Calculated properties

ωB97M-V//ωB97X-D3(BJ) predicts that the gas-phase dissociation ZrEt4⁻ → ZrEt3 + C2H5⁻ (remark: not checked against measurements) has a dissociation energy D_0 of 3.34 eV.
detailed balance with unit sticking on r2SCAN+rVV10//rev-vdW-DF2 gives the C₂H₆ adsorbate on (021)-oriented C49 TiSi₂ terminated by its Si plane (lattice constants a < c < b) (remark: the same calculation in rev-vdW-DF2 missed its lab check on binding energies) a log₁₀ of the desorption rate coefficient in s⁻¹ at 200 °C of 11.9, a log₁₀ of the desorption rate coefficient in s⁻¹ at 300 °C of 12.1 and a log₁₀ of the desorption rate coefficient in s⁻¹ at 400 °C of 12.2.